At the B1WC level, MgCN2 in P63/mmc (+0.75% shear strain between [1-100] and [11-20]) shows a calculated band gap of 4.87 eV.
At the hybrid DFT (HSE06) level, AuCaBi in F-43m (remark: without LO-TO splitting) shows a top optical phonon of 175 cm-1.
At the PET-OMat-S (machine-learned potential) level, LaPtSiN in P4/nmm shows a bulk modulus of 140 GPa.
At the hybrid DFT (HSE06) level, ZnAgSrSi2 in I-4m2, No. 119 shows an elastic constant C33 of 144.5 GPa, an elastic constant C44 of 62.20 GPa, a Poisson's ratio (Hill average) of 0.203, a longitudinal speed of sound in a polycrystal of 5.147 km/s, a transverse speed of sound in a polycrystal of 3.141 km/s and an elastic Debye temperature of 381.9 K.
According to LMBJ, AlLiSe2 in P-4m2, No. 115 (remark: doubtful) has a hole mass (harmonic mean over directions) of 1.148 m_e.
According to AM05, InGaSb2O8 in P-1 has a volume of 11.7 Å³/atom.
At the BEEF-vdW level, Ti3Sn in Pm-3m (-0.8% biaxial strain in the (001) plane) shows a volume of 18.0 Å³/atom.
According to DFT (r2SCAN), Al2ScN3 in I-4m2, No. 119 (remark: without LO-TO splitting) has a top optical phonon of 765 cm-1.
At the rVV10 level, PtN2O2 in R-3m, No. 166 (remark: doubtful: it relaxed to a cell whose proportions differ from the given one's by over 8%) shows a calculated band gap of 1.48 eV.
According to WC, GaAu2Mn in Fm-3m, No. 225 (+1.2% axial strain in the [110] direction) has a net moment of 0.99 μB/atom.
At the hybrid DFT (HSE06) level, AuLaS2 in Pnnm, No. 58 shows an energy of formation of -1.56 eV/atom.
According to r2SCAN+SOC, MoSi2-type Ti2Pd in I4/mmm has a density of states within about 0.2 eV of the Fermi level of 0.588 states/eV per atom and a mean Fermi velocity of 4.483 10⁵ m/s.
At the OFR2 level, Ta2VRh in P4/mmm shows a density of states within about 0.2 eV of the Fermi level of 0.850 states/eV per atom and a mean Fermi velocity of 3.354 10⁵ m/s.
According to HISS, RhLaCa2Sr in P4/mmm, No. 123 has a density of states within about 0.2 eV of the Fermi level of 0.704 states/eV per atom.
According to DFT (PBEsol), BiBaAs in P21/m, No. 11 (keeping the BaSbAs lattice) (remark: doubtful) has a density of states within about 0.2 eV of the Fermi level of 0.356 states/eV per atom.
At the DFT (PBEsol) level, GaIn3N2SbP in Cm, No. 8 shows an energy of formation of 0.08 eV/atom.